Task: estimate the r2SCAN+rVV10 result for C₂₀H₂₄N₈O₆S₆ (space group P1̄).
Answer: N 2p PDOS per atom integrated over occupied states 3.6, centroid of the occupied N 2p PDOS (E_VBM = 0) -6.86 eV, S 3p PDOS per atom integrated over occupied states 3.0 and centroid of the occupied S 3p PDOS (E_VBM = 0) -5.73 eV

Task: estimate the DFT-r2SCAN result for La2MgPd4As3 (space group P-4m2).
Answer: As 4s PDOS per atom integrated over occupied states 1.6, mean energy of the filled arsenic 4s states measured from the Fermi level -11.56 eV, As 4p PDOS per atom integrated over occupied states 3.7 and mean energy of the filled arsenic 4p states measured from the Fermi level -3.62 eV

Q: What does DFT-r2SCAN give for type III KGdP₄O₁₂?
A: The P 3p PDOS per atom integrated over occupied states is 1.1, the centroid of the occupied P 3p PDOS (E_VBM = 0) is -5.70 eV, the O 2p PDOS per atom integrated over occupied states is 5.0 and the centroid of the occupied O 2p PDOS (E_VBM = 0) is -2.85 eV.

Task: estimate the DFT-r2SCAN result for LaMg₂MnH₈ (space group P3̄m1).
Answer: H 1s PDOS per atom integrated over occupied states 1.3 and centroid of the occupied H 1s PDOS (E_VBM = 0) -4.35 eV

Task: estimate the r2SCAN+rVV10 result for TlYGeTe₃ (space group P2₁/m).
Answer: Tl 6s PDOS per atom integrated over occupied states 1.9, centroid of the occupied Tl 6s PDOS (E_VBM = 0) -4.91 eV, Tl 6p PDOS per atom integrated over occupied states 1.0, Y 4d PDOS per atom integrated over occupied states 1.9, Ge 4s PDOS per atom integrated over occupied states 1.7 and centroid of the occupied Ge 4s PDOS (E_VBM = 0) -7.62 eV

Task: estimate the DFT-r2SCAN result for VGaAl₂ (space group I4̄m2).
Answer: V 3d PDOS per atom integrated over occupied states 4.2, mean energy of the filled vanadium 3d states measured from the Fermi level -1.63 eV, Ga 4s PDOS per atom integrated over occupied states 1.0, mean energy of the filled gallium 4s states measured from the Fermi level -7.32 eV, Ga 4p PDOS per atom integrated over occupied states 2.4 and mean energy of the filled gallium 4p states measured from the Fermi level -4.14 eV

Q: What does DFT-r2SCAN give for BaIn4Ga2 (space group Cmmm)?
A: The Ba 5p PDOS per atom integrated over occupied states is 5.9, the mean energy of the filled barium 5p states measured from the Fermi level is -14.28 eV, the In 5s PDOS per atom integrated over occupied states is 1.2, the mean energy of the filled indium 5s states measured from the Fermi level is -5.05 eV, the In 5p PDOS per atom integrated over occupied states is 1.9 and the mean energy of the filled indium 5p states measured from the Fermi level is -3.54 eV.

Q: What does DFT-r2SCAN give for K₃LiZr₃S₈ (space group R3̄m)?
A: The K 3p PDOS per atom integrated over occupied states is 6.0, the centroid of the occupied K 3p PDOS (E_VBM = 0) is -13.67 eV, the Zr 4d PDOS per atom integrated over occupied states is 2.6, the S 3p PDOS per atom integrated over occupied states is 4.9 and the centroid of the occupied S 3p PDOS (E_VBM = 0) is -2.20 eV.

Q: What does DFT-r2SCAN give for SrTi(AsO4)2 (space group P-3)?
A: The O 2p PDOS per atom integrated over occupied states is 5.0 and the centroid of the occupied O 2p PDOS (E_VBM = 0) is -2.43 eV.

Task: estimate the DFT-r2SCAN result for TiRh₃Ge₂ (space group P6₃/mmc).
Answer: Ti 3d PDOS per atom integrated over occupied states 2.7, mean energy of the filled titanium 3d states measured from the Fermi level -2.28 eV, Rh 4d PDOS per atom integrated over occupied states 8.3, mean energy of the filled rhodium 4d states measured from the Fermi level -3.21 eV, Ge 4s PDOS per atom integrated over occupied states 1.4 and mean energy of the filled germanium 4s states measured from the Fermi level -9.81 eV

Task: estimate the DFT-r2SCAN result for Pd₆InSb (space group P4/mmm).
Answer: Pd 4d PDOS per atom integrated over occupied states 9.4, mean energy of the filled palladium 4d states measured from the Fermi level -2.68 eV, In 5s PDOS per atom integrated over occupied states 1.2, mean energy of the filled indium 5s states measured from the Fermi level -5.80 eV, In 5p PDOS per atom integrated over occupied states 1.9 and mean energy of the filled indium 5p states measured from the Fermi level -3.68 eV

Task: estimate the r2SCAN+rVV10 result for NaTl₃Ce₂Se₆ (space group C2/m).
Answer: Se 4p PDOS per atom integrated over occupied states 4.5 and centroid of the occupied Se 4p PDOS (E_VBM = 0) -1.79 eV

Task: estimate the DFT-r2SCAN result for CsLuF4 (space group Cmcm).
Answer: F 2p PDOS per atom integrated over occupied states 5.6 and centroid of the occupied F 2p PDOS (E_VBM = 0) -2.00 eV

Task: estimate the DFT-r2SCAN result for Mg₃Ni₂Ge₂ (space group Pbcm).
Answer: Ni 3d PDOS per atom integrated over occupied states 9.0, mean energy of the filled nickel 3d states measured from the Fermi level -2.31 eV, Ge 4s PDOS per atom integrated over occupied states 1.6, mean energy of the filled germanium 4s states measured from the Fermi level -9.39 eV, Ge 4p PDOS per atom integrated over occupied states 3.9 and mean energy of the filled germanium 4p states measured from the Fermi level -3.61 eV

Task: estimate the DFT-r2SCAN result for YRuRhSi₂ (space group I4̄m2).
Answer: Si 3p PDOS per atom integrated over occupied states 2.8 and mean energy of the filled silicon 3p states measured from the Fermi level -3.83 eV

Task: estimate the DFT-r2SCAN result for Hf₂ZrCu₄Ge₄ (space group Immm).
Answer: Ge 4s PDOS per atom integrated over occupied states 1.4, mean energy of the filled germanium 4s states measured from the Fermi level -10.02 eV, Ge 4p PDOS per atom integrated over occupied states 3.3 and mean energy of the filled germanium 4p states measured from the Fermi level -4.16 eV